DFT results

compound, symmetry, functional, remark, result
indium tellurate, P4_2/mnm, HSE, -, "wavenumber of the strongest Raman band above 50 cm⁻¹ at the HSE06 level 774 cm-1; dS/dΩ of the strongest Raman line with ω > 50 cm⁻¹ (HSE06) 179.8 10⁻⁹ per cm and steradian; total Raman dS/dΩ (HSE06, non-LO modes with ω > 50 cm⁻¹) 276.3 10⁻⁹ per cm and steradian; area of the dominant Raman line normalised to that of the whole spectrum, from the HSE06 hybrid functional 65 %; highest zone-centre vibrational wavenumber from HSE06, excluding the LO shift 784 cm-1"
orthorhombic lanthanum manganese oxide, -, HSE, with a line 83% as strong at 500 cm⁻¹, wavenumber of the strongest Raman band above 50 cm⁻¹ at the HSE06 level 618 cm-1
KCdBr3, R-3, HSE, with a line 79% as strong at 72 cm⁻¹, wavenumber of the strongest Raman band above 50 cm⁻¹ at the HSE06 level 143 cm-1
Mg2Si5O12, I222, HSE, -, "wavenumber of the strongest Raman band above 50 cm⁻¹ at the HSE06 level 290 cm-1; dS/dΩ of the strongest Raman line with ω > 50 cm⁻¹ (HSE06) 6.2 10⁻⁹ per cm and steradian; total Raman dS/dΩ (HSE06, non-LO modes with ω > 50 cm⁻¹) 31.2 10⁻⁹ per cm and steradian; area of the dominant Raman line normalised to that of the whole spectrum, from the HSE06 hybrid functional 20 %; highest zone-centre vibrational wavenumber from HSE06, excluding the LO shift 1177 cm-1"
CdZnS2, R3m, HSE06+D3, -, "wavenumber of the strongest Raman band above 50 cm⁻¹ at the HSE06 level 53 cm-1; dS/dΩ of the strongest Raman line with ω > 50 cm⁻¹ (HSE06) 54.1 10⁻⁹ per cm and steradian; total Raman dS/dΩ (HSE06, non-LO modes with ω > 50 cm⁻¹) 154.7 10⁻⁹ per cm and steradian; area of the dominant Raman line normalised to that of the whole spectrum, from the HSE06 hybrid functional 35 %; highest zone-centre vibrational wavenumber from HSE06, excluding the LO shift 340 cm-1"
RbPrSe4, P4/nbm, HSE, -, "wavenumber of the strongest Raman band above 50 cm⁻¹ at the HSE06 level 269 cm-1; dS/dΩ of the strongest Raman line with ω > 50 cm⁻¹ (HSE06) 3527.7 10⁻⁹ per cm and steradian; total Raman dS/dΩ (HSE06, non-LO modes with ω > 50 cm⁻¹) 5732.6 10⁻⁹ per cm and steradian; area of the dominant Raman line normalised to that of the whole spectrum, from the HSE06 hybrid functional 62 %; highest zone-centre vibrational wavenumber from HSE06, excluding the LO shift 276 cm-1"
ThIrSb, F-43m, HSE, -, "wavenumber of the strongest Raman band above 50 cm⁻¹ at the HSE06 level 104 cm-1; dS/dΩ of the strongest Raman line with ω > 50 cm⁻¹ (HSE06) 31333.8 10⁻⁹ per cm and steradian; total Raman dS/dΩ (HSE06, non-LO modes with ω > 50 cm⁻¹) 33495.4 10⁻⁹ per cm and steradian; area of the dominant Raman line normalised to that of the whole spectrum, from the HSE06 hybrid functional 94 %; highest zone-centre vibrational wavenumber from HSE06, excluding the LO shift 157 cm-1"